Computed values

Ga4NP2As (space group R3m) was studied in HISS+SOC, where its calculated band-gap energy equals 0.00 eV.
Within PBEsol, ordered Hf0.5Ti0.5Nb4 (space group Cmmm) (+1.5% biaxial strain in the (010) plane) is found to have a longest Nb bond length in the first coordination shell of 3.353 angstrom and a perpendicular strain ε_⊥ along the (010) normal of -2.180 %.
Within PBEsol+SOC, CoNi2Ga (space group P4/mmm) is found to have an average DOS within approximately ±0.2 eV of the Fermi level of 1.195 states/eV per atom, a maximum local spin moment of 1.323 Bohr magnetons and a largest orbital moment magnitude on any atom of 0.103 Bohr magnetons.
Within PBE0, double perovskite Ba2ScNbO6 (space group Fm-3m) is found to have a calculated band-gap energy of 4.96 eV.
BaLuO6Br (space group P312) (at 3 GPa) was studied in LDA, where its V/N equals 14.5 Å³/atom.
Within r2SCAN, Sr2AlNbO6 (space group Fm-3m) (+3% uniaxial strain along [111]) (remark: without LO-TO splitting) is found to have a maximum zone-center phonon frequency (no LO-TO splitting) of 828 cm^-1.
zinc-blende aluminum arsenide (-0.75% biaxial strain in the (110) plane) was studied in PET-OMat-S (machine-learned potential), where its strain-induced change in total energy equals 1.145 meV per atom and its half-trace of the in-plane stress tensor (compression negative) equals -1.064 GPa.
Within MACE-MPA-0 (machine-learned potential), Ag10PtAu (space group Fmmm) (+3% biaxial strain in the (100) plane) is found to have a V/N of 18.4 Å³/atom.
Within r2SCAN+rVV10, La3YO6 (space group Cm) is found to have a calculated band-gap energy of 4.25 eV.
Within r2SCAN+D3(BJ), As2Se3 (arsenic triselenide) (space group P-3m1) is found to have a calculated band-gap energy of 0.68 eV. Experimentally, As2Se3 (amorphous) has an optical gap of 1.8 eV (300 K, optical absorption).
TiSn3Se8 (space group P2/m) (+3.6% uniaxial strain along [100], other dimensions held) was studied in rev-vdW-DF2, where its average DOS within approximately ±0.4 eV of the Fermi level equals 0.351 states/eV per atom, its strain-induced change in total energy equals 9.513 meV per atom and its applied uniaxial stress (σ > 0 for tension) equals 3.153 GPa.
Within PET-OMAD-S (machine-learned potential), B2NP (space group P-4m2) (at 2 GPa) is found to have a V/N of 8.5 Å³/atom.